compound, symmetry, case, functional, lowest Γ-point phonon frequency excluding acoustic modes (imaginary reported as negative) [1/cm]
InGaAlN3, P3m1, -, PET-OMAD-S+D3(BJ) (machine-learned potential), 55.35
WSeTe, -, two-dimensional (2D) nanosheet, LDA, 141.4
ZnSiN2, P3m1, +2.25% biaxial strain in the (0001) plane, MACE-MPA-0 (machine-learned potential), 164.7
ordered AlP0.25Sb0.75, Pmm2, "+2% (001) biaxial strain, out-of-plane dimension fixed", PET-OMat-S (machine-learned potential), 62.74